Simulation summary

## Hf3NbC4 (space group Pm-3m), on the lattice of Hf3ZrC4
r2SCAN meta-GGA results
mean distance to the nearest neighbour: 2.329 Å
mean distance from the Nb site to its 6 nearest neighbours: 2.329 Å

## potassium silver selenide (KAgSe) (space group P4/nmm), [001], [110] shear strain component = +1.8%
HSE06 hybrid DFT results
mean distance to the nearest neighbour: 2.982 Å
shortest distance from Se to its first shell of neighbours: 2.804 Å
longest distance from Se to its first shell of neighbours: 2.814 Å

## strontium bromide (SrBr<sub>2</sub>) (space group P4<sub>2</sub>/mnm), at the lattice parameters of CaBr<sub>2</sub>
HSE06 hybrid DFT results
mean distance to the nearest neighbour: 2.899 Å
mean distance from the Sr site to its 6 nearest neighbours: 2.918 Å

## intermetallic TiCu<sub>3</sub> (space group Pmmn), -1.5% uniaxial deformation along [100], cell otherwise fixed
r2SCAN meta-GGA results
mean distance to the nearest neighbour: 2.515 Å
shortest distance from Ti to its first shell of neighbours: 2.554 Å
longest distance from Ti to its first shell of neighbours: 2.695 Å

## Hf2TiN2 (space group R-3m), on the lattice of Hf2ZrN2
r2SCAN meta-GGA results
mean distance to the nearest neighbour: 2.251 Å
mean distance from the Ti site to its 6 nearest neighbours: 2.244 Å

## CrB-type BNb, [001], [010] shear strain component = +1.5%
r2SCAN meta-GGA results
mean distance to the nearest neighbour: 2.136 Å
shortest distance from B to its first shell of neighbours: 1.869 Å
longest distance from B to its first shell of neighbours: 1.899 Å

## titanium aluminum selenide (TiAlSe) (space group P4/nmm), at the lattice parameters of ZrAlSe
DFT (PBEsol) results
mean distance to the nearest neighbour: 2.684 Å
mean distance from the Ti site to its 9 nearest neighbours: 2.866 Å

## monoclinic Al2SeSTe (space group Cc), in the unit cell of Ga2SeSTe
r2SCAN meta-GGA results
mean distance to the nearest neighbour: 2.376 Å
mean distance from the Al site to its 4 nearest neighbours: 2.423 Å

## intermetallic WTa<sub>2</sub>Pt (space group P4/mmm), at the lattice parameters of WMo<sub>2</sub>Pt
DFT (PBEsol) results
mean distance to the nearest neighbour: 2.768 Å
mean distance from the Ta site to its 12 nearest neighbours: 2.781 Å

## Nb2Ni3 (space group Immm), on the lattice of Nb2Pt3
r2SCAN meta-GGA results
mean distance to the nearest neighbour: 2.685 Å
mean distance from the Ni site to its 12 nearest neighbours: 2.822 Å

## Ga2Al4P3Sb3 (space group P3m1), on the lattice of Ga2Al4P3As3
r2SCAN meta-GGA results
mean distance to the nearest neighbour: 2.366 Å
mean distance from the Sb site to its 4 nearest neighbours: 2.498 Å

## Ge<sub>4</sub>HfNi<sub>4</sub>Ti<sub>2</sub>Zr (space group Pm), [010], [001] shear strain component = +2.25%
HSE06 hybrid DFT results
mean distance to the nearest neighbour: 2.420 Å
shortest distance from Zr to its first shell of neighbours: 2.487 Å
longest distance from Zr to its first shell of neighbours: 2.534 Å

## intermetallic CaCu<sub>2</sub>Sn<sub>2</sub> (space group C2/m), at the lattice parameters of SrCu<sub>2</sub>Sn<sub>2</sub>
r2SCAN meta-GGA results
mean distance to the nearest neighbour: 2.708 Å
mean distance from the Ca site to its 16 nearest neighbours: 3.524 Å

## In3GaSeS3 (space group Pm), -3% biaxial strain in the (001) plane, other dimensions held
HSE06 hybrid DFT results
mean distance to the nearest neighbour: 2.466 Å
shortest distance from Ga to its first shell of neighbours: 2.328 Å
longest distance from Ga to its first shell of neighbours: 2.670 Å

## intermetallic Ti<sub>3</sub>ReNi<sub>2</sub> (space group P4/mmm), +3% uniaxial deformation along [100], cell otherwise fixed
r2SCAN meta-GGA results
mean distance to the nearest neighbour: 2.637 Å
shortest distance from Ni to its first shell of neighbours: 2.608 Å
longest distance from Ni to its first shell of neighbours: 3.183 Å

## CdZn3Se3Te (space group R3m), on the lattice of MgZn3Se3Te
r2SCAN meta-GGA results
mean distance to the nearest neighbour: 2.473 Å
mean distance from the Cd site to its 4 nearest neighbours: 2.649 Å

## MoSeTe (space group P-3m1), at the lattice parameters of ZrSeTe
rVV10 results
mean distance to the nearest neighbour: 2.704 Å
mean distance from the Mo site to its 6 nearest neighbours: 2.748 Å

## lutetium lead iodide (Lu<sub>2</sub>PbI<sub>2</sub>) (space group R-3m), -2.25% biaxial strain in (0001), no Poisson relaxation
r²SCAN+D3(BJ) results
mean distance to the nearest neighbour: 3.009 Å
shortest distance from Pb to its first shell of neighbours: 2.953 Å
longest distance from Pb to its first shell of neighbours: 2.953 Å

## BaClLuO<sub>2</sub> (space group P4mm), at the lattice parameters of BaLaO<sub>2</sub>Cl
r2SCAN meta-GGA results
mean distance to the nearest neighbour: 2.418 Å
mean distance from the Lu site to its 4 nearest neighbours: 2.267 Å

## B2 CoSi, [001], [110] shear strain component = +6.75%
r2SCAN meta-GGA results
mean distance to the nearest neighbour: 2.317 Å
shortest distance from Co to its first shell of neighbours: 2.317 Å
longest distance from Co to its first shell of neighbours: 2.469 Å

## strontium magnesium hydride (SrMg<sub>2</sub>H<sub>6</sub>) (space group P-31m), -2.25% biaxial strain in (11-20), no Poisson relaxation
HSE06 hybrid DFT results
mean distance to the nearest neighbour: 1.973 Å
shortest distance from Sr to its first shell of neighbours: 2.381 Å
longest distance from Sr to its first shell of neighbours: 2.397 Å

## GeO<sub>4</sub>Zn<sub>2</sub> (space group Pbam), at the lattice parameters of Zn<sub>2</sub>SiO<sub>4</sub>
r2SCAN meta-GGA results
mean distance to the nearest neighbour: 1.894 Å
mean distance from the Ge site to its 6 nearest neighbours: 1.873 Å

## calcium zinc gallium silicide (CaZn<sub>2</sub>GaSi) (space group I-4m2), at the lattice parameters of CaZn<sub>2</sub>AlSi
r2SCAN meta-GGA results
mean distance to the nearest neighbour: 2.624 Å
mean distance from the Ga site to its 8 nearest neighbours: 2.698 Å

## intermetallic In<sub>4</sub>Sn (space group C2/m), +1.5% biaxial strain in (001), no Poisson relaxation
r2SCAN meta-GGA results
mean distance to the nearest neighbour: 3.273 Å
shortest distance from In to its first shell of neighbours: 3.262 Å

## RbAlC2O6 (space group R-3), on the lattice of KAlC2O6
r2SCAN meta-GGA results
mean distance to the nearest neighbour: 1.488 Å
mean distance from the Rb site to its 6 nearest neighbours: 2.744 Å

## LiNOZr (space group Pmmn), at the lattice parameters of LiTiNO
DFT (PBEsol) results
mean distance to the nearest neighbour: 2.019 Å
mean distance from the Zr site to its 6 nearest neighbours: 2.085 Å

## Li<sub>2</sub>Se<sub>4</sub>SiZn (space group I-4), at the lattice parameters of Li<sub>2</sub>CdSiSe<sub>4</sub>
HSE06 hybrid DFT results
mean distance to the nearest neighbour: 2.409 Å
mean distance from the Zn site to its 4 nearest neighbours: 2.510 Å

## AsSe<sub>2</sub>Tl (space group R3m), at the lattice parameters of TlAsTe<sub>2</sub>
HSE06 hybrid DFT results
mean distance to the nearest neighbour: 2.860 Å
mean distance from the Se site to its 3 nearest neighbours: 2.806 Å

## Y6Al2C (space group Fm-3m), on the lattice of Y6Al2O
r2SCAN meta-GGA results
mean distance to the nearest neighbour: 2.589 Å
mean distance from the C site to its 6 nearest neighbours: 2.362 Å

## strontium tin zinc antimonide (SrSnZnSb<sub>2</sub>) (space group Cmc2<sub>1</sub>), at the lattice parameters of BaSnZnSb<sub>2</sub>
DFT (PBEsol) results
mean distance to the nearest neighbour: 2.950 Å
mean distance from the Sr site to its 11 nearest neighbours: 3.643 Å

## NaBi2TaO6 (space group R3), +3% biaxial strain in the (10-10) plane, other dimensions held
r2SCAN meta-GGA results
mean distance to the nearest neighbour: 2.090 Å
shortest distance from O to its first shell of neighbours: 1.910 Å
longest distance from O to its first shell of neighbours: 2.455 Å

## As<sub>3</sub>GaIn<sub>3</sub>Sb (space group Pm), at the lattice parameters of In<sub>3</sub>GaP<sub>3</sub>Sb
r2SCAN meta-GGA results
mean distance to the nearest neighbour: 2.523 Å
mean distance from the As site to its 4 nearest neighbours: 2.558 Å